Calculated properties

We ran DFT-PBEsol on polar orthorhombic (Pca21) Hf0.5Zr0.5O2 with Ca on 6.25% of the cation sites and compensating vacancies on 3.12% of the O sites ((001) film at +2% biaxial strain, one quasi-random Hf15Zr15Ca2O62 cell) (remark: not checked against measurements) and found that its orientationally averaged static dielectric constant, clamped cell is 26.3, its low-frequency dielectric constant along the growth direction at constant strain is 27.6, its mean electronic dielectric constant is 5.16, its static relative permittivity εr along the long axis a at constant strain is 22.7, its low-frequency dielectric constant along [010], clamped cell is 28.7 and its polar-axis (c) static dielectric constant, strain-clamped is 27.6.
We ran DFT-PBEsol on tetragonal (P42/nmc) HfO2 with La on 6.25% of the cation sites, Sc on 6.25% of the cation sites and compensating vacancies on 3.12% of the O sites (stress-free, one quasi-random Hf28La2Sc2O62 cell) (remark: the same calculation in r2SCAN+rVV10 missed its lab check; the tetragonal cell is distorted, and is tetragonal only on average) and found that its orientationally averaged static dielectric constant, clamped cell is 33.7, its smallest principal component of the clamped static dielectric tensor is 25.3, its middle principal static relative permittivity at fixed strain is 31.5 and its largest principal static dielectric constant at fixed strain is 44.2.
We ran DFT-r2SCAN on monoclinic HfO₂, space group P21/c, with Si substituted on 6.25% of the cation sublattice (film constrained in plane to the (001) net of the polar phase, biaxially strained by +1%, own lowest-energy orientation, alloy modeled by one Hf₃₀Si₂O₆₄ SQS) (remark: not checked against measurements) and found that its orientationally averaged static dielectric constant, clamped cell is 17.4, its low-frequency clamped dielectric constant normal to the film, long and twofold axes in-plane is 19.9, its mean electronic dielectric constant is 4.46, its smallest principal component of the clamped static dielectric tensor is 14.8, its middle principal static relative permittivity at fixed strain is 17.3 and its largest principal static dielectric constant at fixed strain is 20.1.
We ran DFT (LDA) on perovskite CaTiO3 with 2 Ga for Ti and 1 O vacancy in 8 formula units (lowest arrangement found, stress-free, space group Pm, pseudocubic axes a ≤ b ≤ c, single domain at 0 K and fixed strain) (remark: the same calculation in r2SCAN+rVV10 missed its lab check; functionals disagree over twofold along one direction; the cell is polar, so this may be a frozen ferroelectric's response; r2SCAN+rVV10 overestimates undoped CaTiO3's permittivity) and found that its directionally averaged static relative permittivity εr is 80.5, its static relative permittivity along the a axis is 61.5, its b-axis static k value is 62.0 and its static dielectric constant along c is 118.